Calculated properties

glassy AlCaPOx (Al:Ca:P = 55:26:19)
functional: r2SCAN+rVV10
remark: a learned potential made the glass
Cahill-Pohl minimum thermal conductivity at 300 K: 1.2 W/(m K)
Cahill-Pohl minimum thermal conductivity at high temperature: 1.4 W/(m K)
longitudinal speed of sound: 6.49 km/s
transverse speed of sound: 3.55 km/s

glassy SiN (atomic ratio Si:N = 62:38, density 2.332 g/cm³)
functional: r2SCAN+rVV10
remark: a learned potential made the glass
Cahill-Pohl minimum thermal conductivity at 300 K: 1.3 W/(m K)
Cahill-Pohl minimum thermal conductivity at high temperature: 1.6 W/(m K)
longitudinal speed of sound: 8.49 km/s
transverse speed of sound: 5.17 km/s